First-principles data

* δ′-NbN (P63/mmc): DFT-PBE (remark: doubtful: it includes the strain energy of another functional's geometry) E_f -1.32 eV atom⁻¹; vs expt.: NbN (phase not stated): formation enthalpy = -246.86 kJ/mol (298 K)